First-principles data

Within r2SCAN, PSSc [P4/nmm, tetragonal] is found to have a CIELAB lightness L* of 73, an a* coordinate in CIELAB color space of 2, a b* of 1 and a colour coordinate C* (CIELAB) of 2.

Within r2SCAN, Ag2CaZn [Cmcm, orthorhombic] is found to have a CIELAB lightness L* of 90, an a* coordinate in CIELAB color space of 1, a b* of 2 and a colour coordinate C* (CIELAB) of 2.

Within r2SCAN, Mg3Si3Sr [Cmcm, orthorhombic] is found to have a CIELAB lightness L* of 71, an a* coordinate in CIELAB color space of 3, a b* of -11 and a colour coordinate C* (CIELAB) of 11.

Au2La2Si3 [Cmcm, orthorhombic] was studied in r2SCAN, where its CIELAB lightness L* equals 77, its a* coordinate in CIELAB color space equals 1, its b* equals 0.00 and its colour coordinate C* (CIELAB) equals 1.